Formula & Symmetry & Case & Method & Remark & Result \\
\hline
Si(100)-(2×1), with one H on each dimer atom & - & band of the Mo-N stretch of N bonded to two C and Mo (mixed with the skeletal bend at Mo bonded to three N and Si; symmetric N-C stretch of CH3 bonded to N; one mode per cell) at the reacting site after the step Si-H* + Mo(NtBu)2(NMe2)2 → Si-Mo(NtBu)2(NMe2)* + HNMe2, 1.2 nm² cell & GGA-PBEsol & the product may have lower forms & mean length of the bonds involved in the stretch 1.945 angstrom \\
gas-phase protolysis Rh(CH2CHCHCH2)Cp + HCl → Rh(CH$_{2}$CHCHCH$_{2}$)Cl + CpH & - & - & ωB97X-D3(BJ) & - & reaction entropy ΔS$_{r}$ (298 K, 1 bar) 43.8 J/(mol K); vibrational zero-point term in Δ$_{r}$H 6.9 kJ/mol \\
C_Si at the coincidence-site-lattice interface between Si-terminated CoSi$_{2}$(111) and bilayer graphene & - & solute on the Si site of highest compression, interfacial coverage 1 atom / 1.10 nm², surface cells matched 3:7, rotation 10.9°, graphene strained 0.1% and 0.1% & r2SCAN+rVV10 & not checked against measurements; an idealized interface, with no sites tried inside the graphene & solute binding energy relative to a substitutional site in bulk CoSi$_{2}$, negative if bound -0.62 eV \\
amorphous In-Ga-Zn oxide (In:Ga:Zn = 1:3:2) & - & Zn atom (bonded to 4 O; to 5 O without the defect; 2.30 Å from the defect) at an O vacancy (charge +2; the missing O was bonded to 1 In, 1 Ga and 2 Zn; nearest metals Ga at 1.9 Å, Zn at 2.3 Å, Zn at 2.3 Å, In at 2.8 Å and Zn at 3.4 Å) & LAK on r2SCAN geometries & such values missed their lab check; a learned potential made the glass; the sign means little, as η is near 1 & nuclear quadrupole coupling constant C_Q of ⁶⁷Zn 26.3 MHz \\
bixbyite In$_{2}$O$_{3}$ exposing an adsorbate-free (111) plane & - & F atom (in F3Si; bonded to Si; one of 3 alike) of reacted SiF4 (split into F3Si (on O) and F (on In)), θ = 0.56 nm⁻² & r2SCAN on r2SCAN+rVV10 geometries & other products may be lower & Bader atomic charge q(F) in the electronic ground state -0.83 e; F Bader charge (core-hole state, incl. hole charge) 0.00 e; ΔN$_{Bader}$ of the adsorbate (core-hole state minus ground state, overestimates charge transfer) 0.13; spread of the F 1s initial-state shifts across like atoms (highest minus lowest) 0.10 eV \\
(101)-oriented SiO$_{2}$ in the alpha-cristobalite phase with 4.9 surface Cl atoms per nm² & - & etch step (*O)3SiCl + Cl2(g) → (*O)2SiCl2 + *OCl (Cl2 breaking the Si-O back bond), 1.63 nm² supercell & rev-vdW-DF2//r2SCAN+rVV10 & not checked against measurements & binding energy of the reactant to the surface (negative if bound) -0.25 eV; energy change on forming the product from the separated reactants 2.04 eV; product energy relative to the separated reactants at the best site found 2.00 eV \\
elementary step cyclo[CCH$_{2}$CHCHCHCHCH$_{2}$CH]* → cyclo[CCCH$_{2}$CHCHCHCHCH$_{2}$]* + H* on the Al/Cu-terminated θ-CuAl$_{2}$(101) surface & - & - & harmonic transition-state theory on r2SCAN+rVV10//rev-vdW-DF2 & the same calculation in rev-vdW-DF2 missed its lab check on barriers; the surface itself rearranges & log10 of the forward rate coefficient in s⁻¹ at 200 °C 0.8; log10 of the forward rate coefficient in s⁻¹ at 300 °C 3.3; log10 of the forward rate coefficient in s⁻¹ at 400 °C 5.1 \\
amorphous indium gallium zinc oxide with an atomic ratio of In:Ga:Zn = 1:1:4 & - & O atom (neighbours Zn at 1.94 Å (which has 4 O), Zn at 2.02 Å (4 O), Zn at 2.13 Å (3 O), In at 2.15 Å (5 O); 2.59 Å from the defect) at an O vacancy (charge 0; the missing O was bonded to 1 In and 3 Zn; nearest metals Zn at 1.5 Å, Zn at 1.6 Å, Zn at 1.6 Å, In at 2.4 Å and Zn at 3.6 Å) & r²SCAN & such values missed their lab check; a learned potential made the glass; the sign means little, as η is near 1 & ¹⁷O quadrupole coupling C_Q (eQV_zz/h) -2.32 MHz; asymmetry η$_{Q}$ of the quadrupole coupling tensor 0.76 \\
monoclinic HfO2 & P21/c & interstitial Ni, net spin 1 μB at charge -1 and 0 μB at charge -2 & HSE06 & one charge is never the lowest (negative U); a lower electronic state was found; such values missed their lab check & energy released on relaxing charge state -1 from the equilibrium geometry of charge state -2 to its own 1.77 eV; energy released on relaxing charge state -2 from the equilibrium geometry of charge state -1 to its own 1.31 eV \\
layered hexagonal GaN alloyed with Zn and Ti (8.33% and 8.33% of the cation sublattice, respectively), flat layers imposed & - & epitaxial constraint: wurtzite-phase (0001), biaxial strain +2%, single quasirandom configuration, Ga$_{40}$Zn$_{4}$Ti$_{4}$N$_{48}$ & GGA-PBEsol & the same calculation in HSE06 missed its lab check & theoretical band-gap energy (counting any defect levels) 1.57 eV \\
clean Mo(110) & - & band of the C-H stretch of CH3 bonded to N (the lower in wavenumber of 2 such; one mode per cell) at the reacting site after the step SiMe3(NMe2) → SiMe3* + NMe2*, 1.1 nm² supercell & r2SCAN+rVV10 & not checked against measurements; the product may have lower forms & out-of-plane IR intensity per cell 1.9 km/mol \\
the aqueous oxidation of the Si-Si bond of SiH2(NH2)-SiH3 (a cluster model of silicon-rich nitride) by peracetic acid & - & 3 further explicit waters, etchant at 1 mol/L, multistep oxidation & r2SCAN-D4/SMD//B3LYP-D4 & this method missed its lab check; the change with temperature is unreliable; probably overstates the barrier, as another protonated group would leave first & log10 k (Eyring, per bond, k in s⁻¹, 80 °C, 1 M etchant) 9.0 \\
a-InZnO (In:Zn = 5:1) & - & O atom (bonded to 4 In; 3.78 Å from the defect) at interstitial H (charge -1; as a hydroxyl; nearest metals Zn at 2.4 Å, In at 2.6 Å, In at 2.6 Å, In at 2.7 Å and In at 2.9 Å) & HSE06 on r2SCAN geometries & such values missed their lab check; a learned potential made the glass; metals trap two of the electrons, and in HSE06 such forms are almost never as stable as charge +1; includes a lasting rearrangement of the glass & ¹⁷O quadrupole coupling C_Q (eQV_zz/h) 2.35 MHz \\
NiCl adsorbed on Ni-terminated δ-Ni2Si(100) (axes b < a < c) precovered with 22.9 Ni per nm² & - & 1.05 nm² surface supercell & rev-vdW-DF2 & this method missed its lab check on clean surfaces & energy of formation from Ni(s), HCl(g) and H$_{2}$(g) -1.44 eV; change in adsorption energy relative to the clean surface (positive = weaker binding) -0.09 eV \\
P21/c monoclinic phase of ZrO$_{2}$ with Sr dopants on 3.12% of cation sites and Ta co-dopants on 6.25% & - & unstressed, disorder represented by a single Zr$_{29}$Ta$_{2}$SrO$_{64}$ quasirandom cell & r²SCAN & not checked against measurements & energy above the polar orthorhombic phase (Pca2_1) -44.2 meV per formula unit \\
a shorted capacitor of polar (Pca21) Hf0.5Zr0.5O2 (001) between W(110) electrodes & - & 8 cation planes thick, ordered alloy, bcc W strained to fit the film, abrupt single-domain model, polarization counted from cubic fluorite, with 1/2 H added for each outermost cation at its top interface, polarized toward the top interface & PBEsol on r2SCAN+rVV10 geometries & not checked against measurements & electric field across the film thickness (negative when opposing the polarisation) 1.7 MV/cm \\
amorphous indium gallium zinc oxide with an atomic ratio of In:Ga:Zn = 1:3:6 & - & Zn atom (bonded to 4 O; 2.90 Å from the defect) at interstitial H (charge -1; as H on metal; nearest metals Zn at 1.7 Å, Ga at 1.7 Å, Zn at 2.5 Å, Zn at 2.9 Å and Zn at 3.1 Å) & HSE06 on r2SCAN geometries & such values missed their lab check; a learned potential made the glass; usually not the lowest form at this charge & nuclear quadrupole coupling constant C_Q of ⁶⁷Zn 23.1 MHz \\
decomposition of surface-bound O$_{3}$ to surface-bound O$_{2}$ and oxygen adatom on Ni(111) & - & - & r2SCAN+rVV10//rev-vdW-DF2 & the same calculation in rev-vdW-DF2 missed its lab check; it probably has a faster way to split; no saddle, as the path falls straight to the products; further bonds break past the saddle & maximum energy along the proposed reaction path, relative to the gas-phase reactant -3.63 eV \\
reaction of [Sn(C$_{2}$O$_{4}$)(OH)$_{2}$(H$_{2}$O)$_{2}$] with C$_{2}$H$_{2}$O$_{4}$ in water to give [Sn(C$_{2}$O$_{4}$)$_{2}$(H$_{2}$O)$_{2}$] and 2 H$_{2}$O & - & ligand, in any protonation state: oxalate & ωB97M-V/SMD//B3LYP-D4 with no outer waters & not checked against measurements, and ωB97M-V/SMD's mean absolute error on binding constants is 9.3 log units & log K value for the reaction at 25 °C 2.0; standard Gibbs free energy change for the reaction at 25 °C -11.3 kJ/mol \\
Hf(CH$_{3}$) adsorbed on the Si-terminated HfSi(210) surface (b < c < a) & - & - & rev-vdW-DF2 & this method missed its lab check & energy of formation from Hf(s), CH$_{4}$(g) and H$_{2}$(g) 0.90 eV \\
clean Al(111) & - & C atom (in C5H7CuO2; bonded to 3 H and C; one of 2 alike) of the adsorbed product of the step Cu(acac)2 → Cu(acac)* + acac*, θ = 0.91 nm⁻² & RPBE ΔSCF on r2SCAN+rVV10 geometries & not checked against measurements; the product may have lower forms & work-function-corrected C 1s binding energy shift vs. C with 4 bonded H neighbours in CH$_{4}$ vapour (Φ of the adsorbate-free surface added) -1.44 eV \\
gaseous CoCp(CO)(py)⁻ & - & doublet, anion of: carbonyl(cyclopentadienyl)(pyridine)cobalt & ωB97X-D3(BJ) & - & min. Co-C distance (centre to ligand) 1.803 angstrom; maximum centre-to-ligand Co–C distance 2.391 angstrom; Co–N separation 1.987 angstrom; C–Co–Ct angle (Ct = cyclopentadienyl centroid) 125 °; ∠C–Co–N 105 °; θ(Cp-Co-N) 130 ° \\
substitutional niobium (Nb_Hf) near the interface in an amorphous HfO$_{2}$-on-SiO$_{2}$ stack, both layers amorphous & - & 0.2 Å from interface 2 in a-HfO$_{2}$, coordinated by 7 O & HISS & one site in one model; the same calculation in HSE06 missed its lab check & E$_{t}$ − E$_{v}$ (+1/0), a-HfO$_{2}$ 3.42 eV \\
β-Ga2O3 & C2/m & Ca on Ga's site next to a vacancy of Ga, on the Ga site with 4 O neighbours at a mean 1.84 Å and the Ga site with 4 O neighbours at a mean 1.84 Å, net spin 3 μB at charge +3 and 4 μB at charge +2 & DD-r2SCAN & it has rearranged away from the named sites; the same atoms are lower as another defect; the spin is unsure; one charge is never the lowest (negative U); one vibration describes it poorly; from an extrapolated curve; such values missed their lab check & Huang–Rhys factor in charge state +3, starting from the geometry of charge state +2 25; Huang–Rhys factor in charge state +2, starting from the geometry of charge state +3 150 \\
cubic diamond (C) & - & beryllium substitutional next to an oxygen substitutional, most stable geometry for each charge state & HSE06 & - & Fermi level above E$_{V}$ at which the stable charge state changes between -1 and -2, for a hydrostatic volume change of -1.5% 4.629 eV; Fermi level above E$_{V}$ at which the stable charge state changes between -1 and -2, for a hydrostatic volume change of +1.5% 4.573 eV; charge transition level ε(-1/-2) relative to the VBM at -2% biaxial strain in the (001) plane, most favorable defect orientation 4.473 eV; charge transition level ε(-1/-2) relative to the VBM at +2% biaxial strain in the (001) plane, most favorable defect orientation 4.257 eV; (-1/-2) charge transition level above the VBM at -1% strain under uniaxial stress along [110], most favorable defect orientation 4.534 eV; (-1/-2) charge transition level above the VBM at +1% strain under uniaxial stress along [110], most favorable defect orientation 4.490 eV \\
amorphous Ga-Zn oxide (Ga:Zn = 1:2) & - & Zn atom (bonded to 4 O; 3.54 Å from the defect) at interstitial H (charge -1; as a hydroxyl; nearest metals Ga at 2.5 Å, Zn at 2.6 Å, Zn at 2.7 Å, Zn at 2.8 Å and Ga at 2.8 Å) & r²SCAN & not checked against measurements; a learned potential made the glass; metals trap two of the electrons, and in HSE06 such forms are almost never as stable as charge +1; without the cell's charged background, about 0.2 eV higher per unit of positive charge; with the core hole its sign may differ & initial-state ΔBE(Zn 1s) vs. the Zn mean in the defect-free film -0.02 eV; initial-state contribution to the Zn 1s binding energy shift, referenced to the same atom with no defect present -0.25 eV \\
gas-phase protolysis WHCp2(OH) + H2O → WCp2(OH)2 + H2 & - & - & ωB97X-D3(BJ) & - & W-O distance (new bond, first product) 2.04 angstrom; MBO(W–O) for the new bond in the first product 0.95; charge on W in the first product from Hirshfeld population analysis 0.43 e; length of the hydrogen–hydrogen bond formed in the second reaction product 0.76 angstrom; Mayer bond order (MBO) of the H–H bond formed in the second product 1.00 \\
a 5-atom Fe cluster on bare wurtzite ZnO(10-10) & - & lowest form found, unreacted with the surface & GGA-PBEsol & the same calculation in r2SCAN+rVV10 missed its lab check; rests on an intact structure that is metastable against reacting with the surface & energy to split into supported clusters of 3 and 2 atoms 2.17 eV \\
TiCpCl3 adsorbed on Si-terminated C54-TiSi2(111) precovered with 13.9 H per nm² & - & 1.36 nm² surface supercell & rev-vdW-DF2 & the surface itself rearranges; may include a further rebuilding of the surface & total net Bader charge summed over the adsorbate atoms -0.05 e; work-function difference between the surface with and without the adsorbate -0.30 eV; highest harmonic wavenumber of the adsorbate 3165 cm-1 \\
a-GaZnO (Ga:Zn = 2:1) & - & O atom (bonded to 3 Ga; to 2 Ga and 1 Zn without the defect; 3.74 Å from the defect) at an O vacancy (charge +2; the missing O was bonded to 2 Ga and 1 Zn; nearest metals Ga at 2.3 Å, Ga at 2.5 Å, Ga at 2.6 Å, Zn at 3.1 Å and Ga at 3.4 Å) & HSE06 on r2SCAN geometries & such values missed their lab check; a learned potential made the glass & ¹⁷O quadrupole coupling C_Q (eQV_zz/h) -5.05 MHz \\
GeS$_{2}$ (amorphous) & - & reaction S-S + NH3 → S-NH2 + H-S of one molecule with one S-S bond, mean value for 3 representative bonds & rev-vdW-DF2 on r2SCAN+rVV10 geometries & barely checked against measurements; a learned potential made the glass; probably about 0.2 eV too low, to judge by coupled cluster on molecules; many such bonds gave no path; at some sites it includes a lasting rearrangement of the glass & transition state energy E$_{TS}$ (referenced to the free gas and pristine glass) 1.67 eV \\
TS(Pt(CH$_{2}$CHCH$_{2}$)$_{2}$ + CH$_{3}$OH → PtH(CH$_{2}$CHCH$_{2}$)$_{2}$(CH$_{3}$O), gas-phase oxidative addition) & - & singlet reaction channel & ωB97X-D3(BJ) & - & d(O–H) of the breaking bond 1.54 angstrom; O-H Mayer bond order (breaking bond) 0.25; r(Pt–O) for the bond being formed 2.07 angstrom; Pt–O Mayer bond order (forming bond) 0.53; r(Pt–H) for the bond being formed 1.57 angstrom; Pt–H Mayer bond order (forming bond) 0.72 \\